DFT results

At the r²SCAN+SOC level, the (001) surface of Nb6Mo5Ge (Immm) (6.8 Å film) (remark: doubtful: it includes the strain energy of another functional's geometry) shows an E_surf of 3.0 J/m².

At the PET-MAD-S 1.6 (machine-learned potential) level, the (11-20) facet of MgCdSeTe (R3m) (film 11.0 angstroms in thickness) shows an E_surf of 0.3 J/m².

According to PBEsol, the (11-20) surface of Sr4HgPb2 (R-3m) (8.5 Å film) has an E_surf of 0.6 J/m².

At the r²SCAN+SOC level, the (100) facet of In4AlPSb4 (Imm2) (film 8.9 angstroms in thickness) (remark: doubtful: it includes the strain energy of another functional's geometry) shows an E_surf of 0.4 J/m².

According to r2SCAN, the (010) facet of Ga2V2O7 (C2/m) (film 4.3 angstroms in thickness) has an E_surf of 1.2 J/m².

At the MEAM (force field) level, the (101) facet of Zr5Ag (P4/mmm) (film 9.2 angstroms in thickness) shows an E_surf of 2.1 J/m².

According to PBEsol, the (11-20) facet of Sr2CuO2Br (R-3m) (film 8.0 angstroms in thickness) has an E_surf of 0.7 J/m².

At the r2SCAN level, the (11-20) facet of Zr3NbC2N2 (P-6m2) (film 4.8 angstroms in thickness) shows an E_surf of 3.0 J/m².

According to PBEsol, the (110) facet of LaPt2SnP (P4/nmm) (film 6.7 angstroms in thickness) has an E_surf of 1.1 J/m².

At the HSE03 level, the (110) facet of Zr4TiN5 (I4/m) (film 15.1 angstroms in thickness) (remark: doubtful: it includes the strain energy of another functional's geometry) shows an E_surf of 2.3 J/m².

At the PBEsol level, the (001) facet of Zr2In (C2/m) (film 20.7 angstroms in thickness) shows an E_surf of 1.5 J/m².

At the PBEsol level, the (110) surface of Sc3Rh2Al (P4/mmm) (4.6 Å film) shows an E_surf of 1.5 J/m².

According to r²SCAN+SOC, the (100) facet of Ag2Sn (I4/mmm) (film 7.3 angstroms in thickness) (remark: doubtful: it includes the strain energy of another functional's geometry) has an E_surf of 0.7 J/m².

According to LDA, the (100) facet of CoNiSi2 (P21) (film 4.4 angstroms in thickness) (remark: doubtful: it includes the strain energy of another functional's geometry) has an E_surf of 1.9 J/m².

At the HISS+SOC level, the (110) facet of RbAg3Te2 (C2/m) (film 4.3 angstroms in thickness) (remark: doubtful: it includes the strain energy of another functional's geometry) shows an E_surf of 0.2 J/m².

At the PBEsol level, the (101) surface of VWSi4 (P4/mmm) (8.8 Å film) shows an E_surf of 2.5 J/m².